Relaxed structures from a DFT study of these cases:
- a 2-atom Nb cluster on bare RuAl(110)
- a single Nb adatom on bare RuAl(110)
- a 3-atom Nb cluster on bare RuAl(110)
- a 4-atom Nb cluster on bare RuAl(110)
- a 5-atom Nb cluster on bare RuAl(110)
- a 6-atom Nb cluster on bare RuAl(110)

They can include metastable forms and reference structures, such as a clean host or a free molecule. Learned potentials proposed many of the starting structures, and made any amorphous part.

A slab (Al32Nb6Ru32), relaxed in RPBE with the first 32 atoms held:
70
Lattice="11.9071 0 0 -5.9535 8.4196 0 0 0 24.8" pbc="T T F"
Al 1.488 0 2
Al 4.465 0 2
Al 7.442 0 2
Al 10.419 0 2
Ru 0 2.105 2
Ru 2.977 2.105 2
Ru 5.954 2.105 2
Ru 8.93 2.105 2
Al -1.488 4.21 2
Al 1.488 4.21 2
Al 4.465 4.21 2
Al 7.442 4.21 2
Ru -2.977 6.315 2
Ru 0 6.315 2
Ru 2.977 6.315 2
Ru 5.954 6.315 2
Ru 0 0 4.105
Ru 2.977 0 4.105
Ru 5.954 0 4.105
Ru 8.93 0 4.105
Al -1.488 2.105 4.105
Al 1.488 2.105 4.105
Al 4.465 2.105 4.105
Al 7.442 2.105 4.105
Ru -2.977 4.21 4.105
Ru 0 4.21 4.105
Ru 2.977 4.21 4.105
Ru 5.954 4.21 4.105
Al -4.465 6.315 4.105
Al -1.488 6.315 4.105
Al 1.488 6.315 4.105
Al 4.465 6.315 4.105
Al 1.454 0.002 6.238
Al 4.456 0.011 6.245
Al 10.454 0.012 6.22
Al -1.497 4.199 6.244
Al 1.491 4.211 6.225
Al 4.501 4.198 6.22
Al 7.407 4.208 6.238
Ru 5.94 6.315 6.213
Al 1.491 8.419 6.226
Ru 0.007 2.133 6.271
Ru 2.966 2.096 6.291
Ru 5.96 2.077 6.271
Ru 8.919 2.114 6.291
Ru -2.973 6.315 6.254
Ru -0.012 6.315 6.26
Ru 2.989 6.315 6.274
Al 1.498 6.315 8.284
Al 7.377 6.315 8.324
Ru 8.957 0.017 8.434
Al -1.468 2.085 8.383
Al 1.475 2.058 8.432
Al 4.486 2.125 8.383
Al 7.429 2.152 8.432
Ru 3.004 4.193 8.434
Ru 5.938 4.235 8.411
Al -1.494 6.315 8.352
Ru 5.938 8.395 8.411
Ru 8.902 4.227 8.491
Al 4.46 6.315 8.454
Ru -3.006 8.403 8.491
Ru 5.978 0.008 8.557
Ru 0.025 4.202 8.556
Nb 1.807 4.584 10.415
Nb 1.807 8.045 10.415
Nb 4.277 0.038 10.526
Nb -1.673 4.17 10.526
Nb -3.058 6.313 10.736
Nb -0.07 6.314 10.768

A slab (Al32Nb6Ru32, net moment 3.5 μB), relaxed in r2SCAN+rVV10 with the first 32 atoms held:
70
Lattice="11.9071 0 0 -5.9535 8.4196 0 0 0 24.8" pbc="T T F"
Al 1.488 0 2
Al 4.465 0 2
Al 7.442 0 2
Al 10.419 0 2
Ru 0 2.105 2
Ru 2.977 2.105 2
Ru 5.954 2.105 2
Ru 8.93 2.105 2
Al -1.488 4.21 2
Al 1.488 4.21 2
Al 4.465 4.21 2
Al 7.442 4.21 2
Ru -2.977 6.315 2
Ru 0 6.315 2
Ru 2.977 6.315 2
Ru 5.954 6.315 2
Ru 0 0 4.105
Ru 2.977 0 4.105
Ru 5.954 0 4.105
Ru 8.93 0 4.105
Al -1.488 2.105 4.105
Al 1.488 2.105 4.105
Al 4.465 2.105 4.105
Al 7.442 2.105 4.105
Ru -2.977 4.21 4.105
Ru 0 4.21 4.105
Ru 2.977 4.21 4.105
Ru 5.954 4.21 4.105
Al -4.465 6.315 4.105
Al -1.488 6.315 4.105
Al 1.488 6.315 4.105
Al 4.465 6.315 4.105
Al 4.449 0.003 6.192
Al 7.41 0 6.161
Al 10.439 0.034 6.158
Ru 0.024 2.093 6.228
Ru 2.957 2.101 6.221
Ru 5.978 2.117 6.228
Ru 8.911 2.109 6.221
Al -1.505 4.207 6.192
Al 1.457 4.21 6.161
Al 4.486 4.176 6.158
Al 7.467 4.235 6.188
Ru -2.966 6.315 6.179
Ru -0.025 6.315 6.181
Ru 3.024 6.315 6.215
Al -4.44 8.395 6.188
Ru 5.91 6.315 6.264
Al 1.473 6.315 8.065
Al 4.494 1.995 8.244
Al -1.46 2.215 8.244
Ru 8.917 0.114 8.317
Ru 2.964 4.096 8.317
Ru -2.965 4.235 8.324
Al -4.393 6.315 8.25
Al -1.476 6.315 8.335
Ru -2.965 8.394 8.324
Al 1.44 2.03 8.359
Al 7.393 2.18 8.359
Ru 0.025 4.232 8.382
Ru 5.934 4.267 8.385
Al 4.279 6.315 8.443
Ru 0.025 8.398 8.382
Ru 5.934 8.363 8.385
Nb 1.654 4.862 10.234
Nb 1.655 7.768 10.234
Nb 10.51 0.185 10.297
Nb 4.557 4.025 10.297
Nb 5.98 6.315 10.629
Nb 3.665 6.315 11.522

A slab (Al32Nb6Ru32), relaxed in RPBE with the first 32 atoms held:
70
Lattice="11.9071 0 0 -5.9535 8.4196 0 0 0 24.8" pbc="T T F"
Al 1.488 0 2
Al 4.465 0 2
Al 7.442 0 2
Al 10.419 0 2
Ru 0 2.105 2
Ru 2.977 2.105 2
Ru 5.954 2.105 2
Ru 8.93 2.105 2
Al -1.488 4.21 2
Al 1.488 4.21 2
Al 4.465 4.21 2
Al 7.442 4.21 2
Ru -2.977 6.315 2
Ru 0 6.315 2
Ru 2.977 6.315 2
Ru 5.954 6.315 2
Ru 0 0 4.105
Ru 2.977 0 4.105
Ru 5.954 0 4.105
Ru 8.93 0 4.105
Al -1.488 2.105 4.105
Al 1.488 2.105 4.105
Al 4.465 2.105 4.105
Al 7.442 2.105 4.105
Ru -2.977 4.21 4.105
Ru 0 4.21 4.105
Ru 2.977 4.21 4.105
Ru 5.954 4.21 4.105
Al -4.465 6.315 4.105
Al -1.488 6.315 4.105
Al 1.488 6.315 4.105
Al 4.465 6.315 4.105
Al 4.451 0.009 6.241
Al 10.436 0.03 6.223
Al -1.502 4.202 6.241
Al 1.465 4.213 6.221
Al 4.482 4.181 6.223
Al 7.459 4.233 6.243
Ru -2.964 6.315 6.231
Ru -0.026 6.315 6.235
Al -4.448 8.396 6.242
Al 1.465 8.416 6.221
Ru 0.025 2.095 6.276
Ru 2.958 2.105 6.263
Ru 5.978 2.115 6.276
Ru 8.911 2.105 6.263
Ru 3.022 6.315 6.261
Ru 5.917 6.315 6.304
Al 1.481 6.315 8.179
Al 4.489 2.021 8.35
Ru 8.914 0.104 8.431
Al -1.465 2.189 8.35
Ru 2.961 4.106 8.431
Ru -2.964 4.232 8.409
Al -4.404 6.315 8.369
Ru -2.964 8.398 8.409
Al 1.444 2.036 8.468
Al 7.397 2.174 8.468
Ru 0.012 4.226 8.485
Ru 5.934 4.262 8.495
Al -1.474 6.315 8.469
Ru 0.012 8.403 8.485
Ru 5.934 8.367 8.495
Al 4.293 6.315 8.553
Nb 1.604 4.866 10.395
Nb 1.604 7.763 10.395
Nb 10.493 0.161 10.463
Nb 4.539 4.048 10.463
Nb 5.955 6.315 10.81
Nb 3.572 6.315 11.716
